With MACE-MPA-0 (machine-learned potential), we obtain for neutral interstitial O (Oᵢ) in SrPt₃Si₂ (space group P6₃/mmc) (36-atom supercell, referenced to the pure elements) a formation energy E_f of -3.72 eV.